Computed values

* Ba2VN3 (Cmce), vanadium monovacancy: r2SCAN with HSE06 band edges (remark: further charges may be stable) number of unpaired electrons (q = -1) 2
* SrMg3TiN4 (I41/a), Ti-site Nb: r2SCAN with HSE06 band edges number of unpaired electrons (q = -1) 0.00
* ordered BeSe0.5S0.5 (I-42d), Se self-interstitial: r2SCAN with HSE06 band edges number of unpaired electrons (q = -2) 0.00
* ordered In0.25Al0.75Sb (P-43m), In-site Ce: r2SCAN+rVV10 with HSE06 band edges number of unpaired electrons (q = -1) 2
* Ge(SeO3)2 (Pa-3), O self-interstitial: r2SCAN with HSE06 band edges number of unpaired electrons (q = +2) 2
* aluminum tetraoxycarbide (Cmc21), antisite Al on the C sublattice: r2SCAN with HSE06 band edges (remark: further charges may be stable) number of unpaired electrons (q = +3) 0.00, number of unpaired electrons (q = +2) 1, number of unpaired electrons (q = +1) 0.00, number of unpaired electrons (q = -1) 0.00
* MoO3 (Pna21), Ta on Mo's site: r2SCAN with HSE06 band edges number of unpaired electrons (q = +3) 2
* Sr2(CN2)Cl2 (C2/m), Sr-site Co: r2SCAN with HSE06 band edges (remark: further charges may be stable) number of unpaired electrons (q = -3) 2
* C12H16CaK2N12O16 (C2/m), H monovacancy, 8j, frac. coords. 0.18 0.31 0.17: r2SCAN+rVV10 with HSE06 band edges number of unpaired electrons (q = +1) 0.00, number of unpaired electrons (q = 0) 1, number of unpaired electrons (q = -1) 0.00
* cubic scandium oxide, interstitial Mo atom: r2SCAN with HSE06 band edges (remark: further charges may be stable) number of unpaired electrons (q = +2) 2
* Ca4(CN2)N2 (Pnma), Ca monovacancy, Wyck. 4c, x/a = 0.38, y/b = 0.25, z/c = 0.88: r2SCAN with HSE06 band edges number of unpaired electrons (q = +2) 2, number of unpaired electrons (q = +1) 1, number of unpaired electrons (q = 0) 2
* Sr3Ga4O9 (P-1), Ga-site Mg, 2i site at (0.39, 0.17, 0.8): r2SCAN with HSE06 band edges number of unpaired electrons (q = +1) 0.00
* beta-AgVO3 (Cm), C on O's site, site 2a at 0.43 0 0.85: r2SCAN with HSE06 band edges number of unpaired electrons (q = +2) 2, number of unpaired electrons (q = 0) 2
* Hf(HPO4)2·H2O (P21/c), H monovacancy, 4e Wyckoff site, (x, y, z) = (0.33, 0.77, 0.33): r2SCAN+rVV10 with HSE06 band edges number of unpaired electrons (q = +2) 1, number of unpaired electrons (q = +1) 0.00
* NASICON-type RbSn2(PO4)3, O-site C, at (0.04, 0.22, 0.2), Wyckoff 18f: r2SCAN with HSE06 band edges number of unpaired electrons (q = 0) 0.00
* Tl3BSe3 (P21/m), B self-interstitial: r2SCAN+rVV10 with HSE06 band edges (remark: further charges may be stable) number of unpaired electrons (q = +3) 0.00